DFT results

r2SCAN gives Au2Ge2BiSb [Pm, No. 6] (uniaxial strain ∥ [001]: -1%) an electronic DOS in a window of about ±0.2 eV centered on the Fermi energy of 0.423 states/eV per atom.

When unstrained HgO (Pnma) is measured, the band gap is 2.2 eV. HSE06+D3 gives montroydite (mercury(II) oxide) (shear strain of +3.38% between the [100] and [001] directions) (remark: doubtful: two programs disagree under rVV10) a calculated E_g of 2.59 eV.

PBEsol+D3(BJ) gives BaMgAl3 [I-4m2] (-1% uniaxial strain along [100]) an electronic DOS in a window of about ±0.2 eV centered on the Fermi energy of 0.339 states/eV per atom, a total energy per atom referenced to zero strain of 0.541 meV/atom and a uniaxial stress (tension positive) of -0.769 GPa.

r2SCAN predicts that L12 Ni3Sn (uniaxial strain ∥ [001]: -0.8%) has a density of 9.780 g/cc, an avg. NN distance r_NN of 2.601 Å, a shortest Ni–neighbor distance in the first coordination shell of 2.601 Å, a largest Ni–ligand distance in the first coordination shell of 2.615 Å and an average strain perpendicular to the loading direction of 0.282 %.